Calculated properties

crystal  symmetry  case  theory  result  lab value
YBS₃  C2/m  -  HSE06 hybrid DFT  lattice constant a 10.73 Å; lattice constant b 8.047 Å; lattice constant c 4.191 Å; density 3.600 g/cm³; mean distance to the nearest neighbour 2.085 Å; β of the conventional cell 92.82 °  -
Sc₂Ni₂Si  Immm  under biaxial strain of -0.75% in the (001) plane  r2SCAN meta-GGA  lattice constant a 3.880 Å; lattice constant b 4.933 Å; lattice constant c 7.917 Å; density 5.159 g/cm³; mean distance to the nearest neighbour 2.478 Å; shortest distance from Ni to its first shell of neighbours 2.321 Å  -
MgHg2Te3  Imm2  at 6 GPa  HSE06 hybrid DFT  lattice constant a 4.479 Å; lattice constant b 13.31 Å; lattice constant c 6.229 Å; density 7.227 g/cm³; mean distance to the nearest neighbour 2.697 Å; shortest distance from Hg to its first shell of neighbours 2.736 Å  -
zircon (ZrSiO₄)  -  -  r2SCAN meta-GGA  lattice constant a 6.623 Å; lattice constant c 5.996 Å; density 4.629 g/cm³; mean distance to the nearest neighbour 1.710 Å; shortest distance from O to its first shell of neighbours 1.625 Å; longest distance from O to its first shell of neighbours 1.625 Å  a = 6.607, c = 5.982 Å (zircon), density 4.7 g/cm³ (α)
ordered In₀.₅Ga₀.₅P₀.₅As₀.₅  P3m1  -  r2SCAN meta-GGA  lattice constant a 4.077 Å; lattice constant c 20.23 Å; density 4.969 g/cm³; mean distance to the nearest neighbour 2.470 Å; shortest distance from P to its first shell of neighbours 2.370 Å; longest distance from P to its first shell of neighbours 2.566 Å  -
CdIr₂Sn₂  P-3m1  under biaxial strain of +3% in the (0001) plane  r2SCAN meta-GGA  lattice constant a 4.650 Å; lattice constant c 5.349 Å; density 12.17 g/cm³; mean distance to the nearest neighbour 2.677 Å; shortest distance from Ir to its first shell of neighbours 2.636 Å; longest distance from Ir to its first shell of neighbours 2.842 Å  -
CaClI  C2/m  uniaxial strain ∥ [001]: -1.5%  HSE06+D3  lattice constant a 14.31 Å; lattice constant b 4.348 Å; lattice constant c 7.311 Å; density 3.151 g/cm³; mean distance to the nearest neighbour 2.863 Å; shortest distance from Ca to its first shell of neighbours 2.734 Å  -
Mg2SeTe  I-42d  at 4.5 GPa  r2SCAN meta-GGA  lattice constant a 6.027 Å; lattice constant c 12.00 Å; density 3.887 g/cm³; mean distance to the nearest neighbour 2.561 Å; shortest distance from Mg to its first shell of neighbours 2.512 Å; longest distance from Mg to its first shell of neighbours 2.708 Å  -
AlB₂P₂As  Imm2  P = 7.5 GPa  HSE06 hybrid DFT  lattice constant a 3.350 Å; lattice constant b 3.372 Å; lattice constant c 14.99 Å; density 3.636 g/cm³; mean distance to the nearest neighbour 2.042 Å; shortest distance from B to its first shell of neighbours 1.984 Å  -
Cu₂CdGeSe₃Te  Cm  uniaxial strain ∥ [010]: -0.5%  r2SCAN meta-GGA  lattice constant a 8.327 Å; lattice constant b 8.256 Å; lattice constant c 6.992 Å; density 5.762 g/cm³; mean distance to the nearest neighbour 2.462 Å; shortest distance from Se to its first shell of neighbours 2.409 Å  -
SC16 GaAs  Pa-3  +1.5% biaxial strain in the (111) plane  r2SCAN meta-GGA  lattice constant a 7.014 Å; density 5.570 g/cm³; mean distance to the nearest neighbour 2.421 Å; shortest distance from Ga to its first shell of neighbours 2.413 Å; longest distance from Ga to its first shell of neighbours 2.542 Å; strain normal to the (111) plane -0.740 %  unstrained GaAs (F-43m): density 5.32 g/cm³ (semi-insulating)
SnPtS₂Se₂  Imm2  -  r2SCAN meta-GGA  lattice constant a 7.332 Å; lattice constant b 7.525 Å; lattice constant c 10.38 Å; density 6.215 g/cm³; mean distance to the nearest neighbour 2.476 Å  -